DFT results

crystal; space group; case; theory; remark; result
monoclinic HfO₂; P2₁/c, no. 14; Na_Hf defect, charge -2, spin 1/2, about C1 symmetry, nucleus: Na with 7 O at 2.20 to 2.45 Å, part of the defect, 2.36 Å from the atom with the most spin; DD-PBE0 on HSE06 geometries; "this charge is never the stable one; the isotropic part lacks core polarization"; "a_iso(²³Na) 3.72 MHz; anisotropic ²³Na hyperfine constant b (A∥ = a + 2b) 3.38 MHz"
anatase TiO₂; I4₁/amd, no. 141; Crᵢ defect; DD-RSH-CAM; "a lower state may be missing; less sure for a partly filled d or f shell; an unsure finite-size correction; this method missed its lab check"; "charge-state transition level (5+/4+) referenced to the VBM 0.66 eV; charge-state transition level (5+/4+) under the CBM 4.00 eV"
polar o-ZrO₂ with 3.12% of the cations replaced by Sr and 1.56% of the O sites left vacant as compensation; -; clamped to the polar phase's (111) plane at +3% biaxial strain, in its own lowest orientation, one quasi-random Zr31SrO63 cell; LDA; not checked against measurements; "shortest lattice parameter of the pseudocubic cell 5.087 angstrom; intermediate pseudocubic lattice parameter 5.098 angstrom; longest pseudocubic lattice parameter 5.268 angstrom"
amorphous form of Ga₂O₃; -; "O atom (bonded to 2 Ga; to 3 Ga without the defect; 1.43 Å from the defect) at interstitial H (charge -1; as a hydroxyl; nearest metals Ga at 2.5 Å, Ga at 2.6 Å, Ga at 2.6 Å, Ga at 2.7 Å and Ga at 3.0 Å)"; r2SCAN; "not checked against measurements; a learned potential made the glass; metals trap two of the electrons, and in HSE06 such forms are almost never as stable as charge +1; without the cell's charged background, about 0.2 eV higher per unit of positive charge; with the core hole its sign may differ"; "initial-state O 1s core-level binding energy shift relative to the O average in the defect-free film -0.57 eV; O 1s binding energy shift in the initial-state approximation, relative to the same atom without the defect -1.40 eV"
one added water molecule (whole or as two hydroxyls) in amorphous In-Zn oxide (In:Zn = 1:5); -; at a site beside a void where it rests at charge 0 as two hydroxyls, with O bonded to Zn at 2.03 Å, Zn at 2.07 Å, In at 2.19 Å, and O bonded to Zn at 1.96 Å, Zn at 1.96 Å, Fermi level at the conduction band minimum, against water vapour; HISS; "a learned potential made the glass; not checked against measurements, and a related check on crystals missed; without dispersion; one site in one model"; defect formation energy, q = 0 -1.30 eV
the gas-phase ion-pair formation e⁻ + OsOCl3 → OsOCl2⁺ + Cl⁻ + e⁻; -; -; CCSD(T)//ωB97X-D3(BJ); "not checked against measurements; some of this molecule's thresholds have a large triples correction"; thermochemical threshold Eth(0 K) 8.07 eV
SnPtSr; Pnma, no. 62; r2SCAN structure, axes b < a < c; LAK; -; ballistic-limit conductance per cross-sectional area, current crossing the (111) plane 0.333 ×10¹⁵ S/m²
atomic Ti adsorbed on Si/Ti-terminated C54-TiSi2(131) (axes a < b < c); -; -; rev-vdW-DF2; this method missed its lab check; formation energy against Ti(s) 0.28 eV
antipolar Pbca ZrO₂ with a cation-site Al fraction of 6.25% and O-site vacancy fractions of 1.56% compensating plus 3.12% uncompensated; -; stress-free, one quasi-random Zr30Al2O61 cell; r2SCAN+rVV10; some Bader basins have no nucleus; "mean Bader net atomic charge on aluminum 2.59 e; mean Bader net atomic charge on zirconium 2.61 e; mean Bader net atomic charge on oxygen -1.36 e"
aqueous cleavage of the Hf-N bond of Hf(NH2)3-NHHf(NH2)3 (a cluster model of a nitrogen-rich nitride of Hf) by HF2⁻; -; 3 further explicit waters, etchant at 1 mol/L, a path on which the metal first binds the new group; ωB97M-V/SMD//B3LYP-D4; "this method missed its lab check; the change with temperature is unreliable; the metal has fewer neighbors than in many solids, so may react far more easily than its film; the metal may hold too few waters; ωB97M-V's barriers on metals are below measured ones; forms with a further bridge, which can be much lower, were left out"; "Gibbs free energy of activation ΔG‡ at 80 °C for the greatest climb from the reactants or any previously reached minimum 46.2 kJ mol⁻¹; log10 k (Eyring, per bond, k in s⁻¹, 80 °C, 1 M etchant) 6.0"
aqueous conversion of [Mg(SO4)(H2O)5] (octahedral, singlet, ligand bound by 1 sulfuryl O) to [Mg(SO4)(H2O)4] (trigonal bipyramidal, singlet, ligand bound by 1 sulfuryl O); -; "balanced by liquid water; ligand, in any protonation state: sulfate"; LC-ωPBE-D3(BJ)/SMD//B3LYP-D4 with no outer waters; not checked against measurements; standard-state Gibbs free energy change (25 °C) 14.2 kJ mol⁻¹
polar orthorhombic (Pca21) HfO2 with Pb on 9.38% of the cation sites and compensating vacancies on 4.69% of the O sites; -; stress-free, one quasi-random Hf29Pb3O61 cell; LDA; not checked against measurements; mean high-frequency relative permittivity 5.39
gas-phase dissociation AlMe(Me-amd)⁺ → Al(Me-amd)⁺ + CH3; -; Me-amd: N,N'-dimethylacetamidinato; ωB97M-V//ωB97X-D3(BJ); not checked against measurements; energy change on dissociation at 0 K 3.78 eV
wurtzite GaN; P63mc; interstitial Co, net spin 3 μB at charge +2 and 2 μB at charge +1; HISS; such values missed their lab check; "reorganization energy in charge state +2, from the optimized geometry of charge state +1 0.66 eV; Huang–Rhys S of the final charge state +2 after a vertical transition at the geometry of charge state +1 13; ħω_eff, charge state q = +2, along the +2/+1 configuration coordinate 46 meV; reorganization energy in charge state +1, from the optimized geometry of charge state +2 0.67 eV; Huang–Rhys S of the final charge state +1 after a vertical transition at the geometry of charge state +2 13; ħω_eff, charge state q = +1, along the +2/+1 configuration coordinate 46 meV"
c-In₂O₃; -; Ti_In-V_In complex, charge -1, spin 1/2, on the In site with 6 O at a mean 2.18 Å and the In site with 6 O at a mean 2.19 Å, about C1 symmetry, nucleus: In with 6 O at 2.11 to 2.23 Å, 2.23 Å from the atom with the most spin; HSE06; this charge is never the stable one; "NQCC of ¹¹⁵In 159 MHz; EFG asymmetry parameter η 0.50; site spin magnetisation (Voronoi-cell integration) -0.006 electrons; s-projected spin magnetization within the atom's PAW sphere -0.006 electrons; site-projected net spin of p character (PAW sphere) -0.005 electrons; d contribution to the site's PAW-sphere spin magnetisation 0.002 electrons"
conversion of surface-bound cyclo[C(CHCH₃)CHCHCHCHCH] to cyclo[C(CHCH₂)CHCHCHCHCH] by O adatoms, with OH* as co-product, on Ru(0001); -; -; r2SCAN+rVV10//rev-vdW-DF2; the same calculation in rev-vdW-DF2 missed its lab check; ETS − EIS, with the reactants adsorbed separately as the initial state 1.62 eV
the gas-phase reaction Al(iPr-amd)Cl2 → Al(CH3)Cl2 + CH3CH(CH3)NCNCH(CH3)CH3; -; iPr-amd: N,N'-diisopropylacetamidinate; ωB97M(2)//PBE0-D3(BJ); not checked against measurements; reaction enthalpy at 298 K 285.0 kJ mol⁻¹
p-OSG (SiCOH) with 2 CH3 per 3 Si (cell composition Si₂₇C₁₈O₄₅H₅₄); -; reaction Si-O + NH3 → Si-NH2 + H-O of one molecule with one Si-O bond, at one 1.63 Å bond picked as typical, with the attacked Si bonded to 4 O, and the leaving O to 2 Si at an angle of 137° to the bond; r2SCAN+rVV10; "barely checked against measurements; the glass is a bond-switching model; probably about 0.2 eV too low, to judge by coupled cluster on molecules"; "reaction barrier measured from the free molecule and the empty glass 1.53 eV; Ea (from the molecule's lowest state next to the bond) 1.39 eV"
aqueous conversion of [Bi(SO4)(H2O)6]⁺ (capped trigonal prismatic, singlet, ligand bound by 1 sulfuryl O) to [Bi(SO4)(H2O)7]⁺ (dodecahedral, singlet, ligand bound by 1 sulfuryl O); -; "balanced by liquid water; ligand, in any protonation state: sulfate"; ωB97M-V/SMD//B3LYP-D4 with no outer waters; not checked against measurements; standard-state Gibbs free energy change (25 °C) 1.0 kJ mol⁻¹
gas-phase dissociation SiF3(OEt)⁻ → SiF2(OEt)⁻ + F; -; -; ωB97M-V//ωB97X-D3(BJ); "not checked against measurements; the ion is at best metastable; a dipole-bound anion wouldn't show in this basis"; energy change on dissociation at 0 K 4.10 eV
RhLaGe₃; I4mm, no. 107; r2SCAN structure; LAK + Boltzmann transport with a constant mean free path; the same calculation in r2SCAN missed its lab check; "295 K ordinary Hall coeff. (low field, B along a, − for electrons, + for holes) 0.551 ×10⁻¹⁰ m³/C; weak-field ordinary Hall constant at 295 K for a c-axis field (positive if hole-like) 3.27 ×10⁻¹⁰ m³/C; direction-averaged ordinary low-field Hall coefficient RH at 295 K (negative for electrons) 1.46 ×10⁻¹⁰ m³/C"
In2O3 (Ia-3) with Ti on 3.12% of the In sites (9.5×10²⁰ cm⁻³); -; periodic array of neutral dopants, site beside 6 O, at the undoped r2SCAN lattice, site symmetry 2, no spin-orbit coupling; r2SCAN; "not checked against measurements; another form is close in energy, and other methods may prefer it"; penetration of the Fermi level into the conduction band 1.154 eV
bare (110) face of molybdenum; -; "reaction C4H4N* + H2 → pyrrole + H* at a full inhibitor layer of pyrrole (bound by pyrrole → C4H4N* + ½ H2; 4.6 per nm²), 1.54 nm² cell, gas at 10 Pa"; transition-state theory on rev-vdW-DF2//r2SCAN+rVV10; "r2SCAN+rVV10 missed its lab check on layers' densities and losses; a higher saddle may lie on the way"; "Arrhenius activation energy of the reaction from the adsorbed state at 250 °C 0.67 eV; lg(k/s⁻¹) for the reaction starting from the adsorbed state, 250 °C 4.5; log10 of the back-reaction rate constant in s⁻¹ at 250 °C 3.9; log10 of the reaction probability at 250 °C -8.4"
C; Fd3̄m, no. 227; Cd_C defect, charge -2, no free-carrier scattering, 1e20 defects/cm³; r2SCAN + T-matrix and Boltzmann transport; this method missed its lab check on dopants that give free carriers; "average phonon-defect scattering rate at 4 THz due to force-constant changes only 0.31 ns⁻¹; average phonon-defect scattering rate at 6 THz due to force-constant changes only 1.7 ns⁻¹; average phonon-defect scattering rate at 8 THz due to force-constant changes only 6.0 ns⁻¹; average phonon-defect scattering rate at 12 THz due to force-constant changes only 75 ns⁻¹; average phonon-defect scattering rate at 16 THz due to force-constant changes only 200 ns⁻¹; average phonon-defect scattering rate at 24 THz due to force-constant changes only 120 ns⁻¹"